formula & space group & system & functional & remark & result \\
\hline
CoSi & P213 & free-standing 1.24 nm thick (110) film, 24 atomic layers, both faces Si-terminated and cut 0.58 Å above the next Co/Si layer & r2SCAN meta-GGA & this method missed its lab check on elements' work functions; magnetic here, unlike the bulk, perhaps spuriously & WF 5.05 eV \\
hydroxylated monoclinic ZrO2(-111), with 4.5 bridging OH per nm² & - & H2 adsorbed on a full inhibitor layer of acetylacetone (enol) (bound by Hacac + OH* → C5H7O2* + H2O; 3.0 per nm²), 1.33 nm² cell & r2SCAN+rVV10 & - & d$_{min}$(H_mol–H_surf) 2.02 angstrom; q$_{Bader}$ of the adsorbed molecule 0.00 e \\